DFT results

Q: What does r2SCAN-D4/SMD//B3LYP-D4 give for B-O bond breaking by aqueous H3PO4 etchant in a BF2-OSi(OH)3 cluster model of BSG (borosilicate glass) (with 3 extra explicit water molecules and 1 M etchant, via an associative route) (remark: this method missed its lab check)?
A: The Gibbs free energy of the intermediate (adduct) relative to the separated reactants at 25 °C is -40.4 kJ mol⁻¹.

Task: estimate the r2SCAN-D4/SMD//B3LYP-D4 result for the aqueous oxidation of the Si-Sb bond of SiH2(OH)-SbH2 (a cluster model of antimony-doped silicon) by peracetic acid (3 further explicit waters, etchant at 1 mol/L, multistep oxidation) (remark: this method missed its lab check).
Answer: Gibbs free energy of the intermediate (adduct) relative to the separated reactants at 25 °C 58.8 kJ mol⁻¹ and relative free energy of TS2 with respect to the isolated reactants (Sb-O formation, Si-Sb and O-O bond cleavage, transfer of 2 H, at 25 °C) 47.5 kJ mol⁻¹

Task: estimate the ωB97M-V/C-PCM//B3LYP-D4 result for hydrolytic cleavage of the gallium–antimony bond of the GaSb model compound GaCl2(H2O)-SbH2 by H3O⁺ in aqueous acid (3 additional explicit water molecules, 1 M etchant, hydrolysis) (remark: this method missed its lab check; includes the metal's uptake of water; the metal may hold too few waters).
Answer: Gibbs free energy of the intermediate (bond intact, no new ligand other than water on the metal) relative to the separated reactants at 25 °C 50.2 kJ mol⁻¹

Task: estimate the r2SCAN-D4/SMD//B3LYP-D4 result for the aqueous cleavage of the Si-O bond of Si(OH)2-O in the ring Si(OH)2O(Si(OH)2O) (a cluster model of strained SiO2) by HF with H3O⁺ (with 3 extra water molecules treated explicitly, 1 mol L⁻¹ preassembled etchant, via an associative pathway) (remark: this method missed its lab check).
Answer: Gibbs free energy of the intermediate (adduct) relative to the separated reactants at 25 °C -11.7 kJ mol⁻¹

Q: What does ωB97M-V/C-PCM//B3LYP-D4 give for the aqueous cleavage of the Si-O bond of SiH-O at a corner of the cage Si4O6, whose other corners bear H (a cluster model of hydrogen silsesquioxane) by H3PO4 (with 3 extra explicit water molecules and 1 M etchant, via an associative route) (remark: this method missed its lab check)?
A: The Gibbs free energy of the intermediate (adduct) relative to the separated reactants at 25 °C is 26.4 kJ mol⁻¹.

Q: What does ωB97M-V/C-PCM//B3LYP-D4 give for the aqueous In–As oxidation reaction between H2O2 and the InCl2(H2O)–AsH2 molecular cluster model of InAs (extra explicit H2O: 3, etchant: 1 mol/L, reaction type: multistep oxidation) (remark: this method missed its lab check; includes the metal's uptake of water; the metal may hold too few waters)?
A: The Gibbs energy of the intermediate relative to the separated reactants (with the bond whole and no new group other than water on the metal after the oxidant has split, 25 °C) is -260.7 kJ/mol.

Task: estimate the ωB97M-V/C-PCM//B3LYP-D4 result for the aqueous cleavage of the Al-O bond of Al(OH)2(H2O)-OAl(OH)2(H2O) (a cluster model of Al2O3) by Cl⁻ (3 further explicit waters, etchant at 1 mol/L, a path on which the metal first binds the new group) (remark: this method missed its lab check; includes the metal's uptake of water; the metal may hold too few waters; forms with a further bridge, which can be much lower, were left out).
Answer: ΔG of the intermediate vs. separated reactants (bond intact, new ligand other than H2O on the metal, 25 °C) -10.5 kJ mol⁻¹ and free energy of the product complex with respect to the isolated reactants at 25 °C 2.1 kJ mol⁻¹